Computed values

| Formula | Symmetry | Case | Theory | Remark | Result |
|---|---|---|---|---|---|
| Hf3Se2Te4 | P-3m1 | - | rVV10 | - | wavenumber of the lowest-lying optical phonon at the Brillouin zone centre (negative if imaginary) 17.99 cm^-1 |
| Bi4Cd5Sr | P-3m1 | - | SevenNet-l3i5 (machine-learned potential) | - | wavenumber of the lowest-lying optical phonon at the Brillouin zone centre (negative if imaginary) 13.60 cm^-1 |
| Cd6SSe2Te3 | Pmm2 | - | r²SCAN | - | wavenumber of the lowest-lying optical phonon at the Brillouin zone centre (negative if imaginary) 27.56 cm^-1 |
| PdRuGe2Si2 | R-3m | - | SevenNet-l3i5 (machine-learned potential) | - | wavenumber of the lowest-lying optical phonon at the Brillouin zone centre (negative if imaginary) 34.73 cm^-1 |
| copper silver sulfide | Cmcm | -3% biaxial (001) strain at constant perpendicular cell length | SevenNet-0 (machine-learned potential) | - | wavenumber of the lowest-lying optical phonon at the Brillouin zone centre (negative if imaginary) 30.78 cm^-1 |
| Hf4CrFe3 | P4/mmm | - | PET-OMat-S (machine-learned potential) | - | wavenumber of the lowest-lying optical phonon at the Brillouin zone centre (negative if imaginary) 53.36 cm^-1 |
| SnAlCuSe4 | Imma | - | MACE-MPA-0 (machine-learned potential) | - | wavenumber of the lowest-lying optical phonon at the Brillouin zone centre (negative if imaginary) 52.41 cm^-1 |
| Zn2BeMnS4 | I-42m | - | PET-OMat-S (machine-learned potential) | - | wavenumber of the lowest-lying optical phonon at the Brillouin zone centre (negative if imaginary) 98.04 cm^-1 |
| C4H2N2O4 | P21/c | pressurized to 3 GPa | rVV10 | - | wavenumber of the lowest-lying optical phonon at the Brillouin zone centre (negative if imaginary) 101.1 cm^-1 |
| Mo4W3 | Fmm2 | - | EAM (force field) | - | wavenumber of the lowest-lying optical phonon at the Brillouin zone centre (negative if imaginary) 57.60 cm^-1 |
| BiBaPO6 | P312 | - | PBEsol | - | wavenumber of the lowest-lying optical phonon at the Brillouin zone centre (negative if imaginary) 93.25 cm^-1; mean electronic dielectric constant ε∞ 4.472; static refractive index n(0) averaged over directions 2.115 |
| PuGa | R-3m | - | LDA | not the ground state; doubtful: it relaxed to a cell whose proportions differ from the given one's by over 8% | wavenumber of the lowest-lying optical phonon at the Brillouin zone centre (negative if imaginary) 91.96 cm^-1 |
| PbFCl-type BaFCl | - | - | PBEsol+D3 | - | wavenumber of the lowest-lying optical phonon at the Brillouin zone centre (negative if imaginary) 79.76 cm^-1 |
| C12H14N4O6Hg | P-1 | - | rVV10 | - | wavenumber of the lowest-lying optical phonon at the Brillouin zone centre (negative if imaginary) 25.98 cm^-1 |
| C28H16S2 | P21/c | pressurized to 4.5 GPa | PET-OMAD-S+D3(BJ) (machine-learned potential) | - | wavenumber of the lowest-lying optical phonon at the Brillouin zone centre (negative if imaginary) 32.13 cm^-1 |
| Sc2Mg4N | I4/mmm | - | PET-OMat-S (machine-learned potential) | - | wavenumber of the lowest-lying optical phonon at the Brillouin zone centre (negative if imaginary) 111.0 cm^-1 |